DFT results

the Fr₂PtH₂(100) surface (space group I4/mmm, no. 139) (8.8 Å film) was studied in DFT-PBEsol, where its computed band gap equals 0.53 eV.